rhombohedral yttrium scandate (R3c, #161)
functional: r2SCAN
magnetic moment: 0.00 μB per atom

orthorhombic PtAu₂ZrO₅ (Pmn2₁, #31)
functional: r2SCAN
magnetic moment: 0.01 μB per atom

tetragonal Mn₄AlB₅O₁₂Te (I4̄, #82)
functional: r2SCAN+U
magnetic moment: 0.00 μB per atom

hexagonal Zn₃ZrO₅ (P6₃/mmc, #194)
functional: r2SCAN
magnetic moment: 0.00 μB per atom

hexagonal MnNiAs (P6̄2m, #189)
functional: r2SCAN
magnetic moment: 0.00 μB per atom

PaAs (Fm-3m)
functional: r2SCAN+rVV10
magnetic moment: 0.00 μB per atom

monoclinic Gd₂VO₅ (Cm, #8)
functional: r2SCAN+U
magnetic moment: 0.12 μB per atom

W2Fe6C (Cmmm)
functional: r2SCAN
magnetic moment: 1.61 μB per atom

triclinic MnSn₃ (P1̄, #2)
functional: r2SCAN
remark: the magnetic order is undecided
magnetic moment: 0.00 μB per atom

NiAs-type magnesium sulfide (P6₃/mmc, #194)
functional: r2SCAN
magnetic moment: 0.00 μB per atom

tetragonal CoRh₂ (P4₂/mnm, #136)
functional: r2SCAN
magnetic moment: 1.35 μB per atom

SnGeSe3 (C2/m)
functional: rev-vdW-DF2
magnetic moment: 0.00 μB per atom

rhombohedral Sr₇Sc₆TiO₁₈ (R3̄, #148)
functional: r2SCAN
magnetic moment: 0.00 μB per atom

monoclinic Zn₂Au₂O₃ (C2/m, #12)
functional: r2SCAN
magnetic moment: 0.00 μB per atom

NiPd2O3 (Ama2)
functional: r2SCAN+U
magnetic moment: 0.00 μB per atom

trigonal MgNpRuO₆ (P321, #150)
functional: r2SCAN
remark: the magnetic order is undecided
magnetic moment: 0.26 μB per atom